unimolecular gas-phase decomposition of Hf(OH) to Hf + OH by PBE0-D3(BJ)//ωB97X-D3(BJ) (remark: not checked against measurements; an atom's spin-orbit lowering may be too small) → ΔE<sub>diss</sub>(0 K) 5.55 eV
(2,4-dimethylpentadienyl)(ethylcyclopentadienyl)ruthenium adsorbed on bare Ru(0001), coverage 0.99 per nm², intact by r2SCAN+rVV10 (remark: partly dissociated, with a bond stretched by over 18%) → net Bader charge of the adsorbate -0.90 e, work function shift upon adsorption -1.88 eV